Calculated properties

DFT-r2SCAN predicts that CuMoO4 (Cmcm) has an a of 5.631 Å, a unit cell dimension b of 9.241 Å and a c lattice constant of 5.885 Å. HISS+SOC predicts that Na2TlPS4 (I-42m) has a computed direct gap Eg,dir of 3.807 eV. DFT-HSE06 predicts that a Cd_Ti center (15-fold site) in Mn5Si3-type Ti5Si3 (1 in 20) has a substitution energy E_sub of 2.12 eV. DFT-PBEsol gives In2GaP2As (11-20) (P-3m1) (9.5 Å film) a density of electronic states g(E) within roughly 0.2 eV on either side of the Fermi level of 0.346 states/eV per atom.